Calculated properties

| Compound | Space group | System | Theory | Remark | ²⁵Mg isotropic hyperfine coupling constant [MHz] | b(²⁵Mg) = (A∥ − a)/2 [MHz] |
|---|---|---|---|---|---|---|
| MgO | Fm-3m | N on O's site next to N on O's site, charge -1, spin 1/2, about D2h symmetry, nucleus: Mg with 5 O at 2.11 to 2.13 Å and 1 N at 2.12 Å, 2.12 Å from the atom with the most spin, mean of 4 alike | DD-PBE0 on HSE06 geometries | the isotropic part lacks core polarization | -2.87 | -0.83 |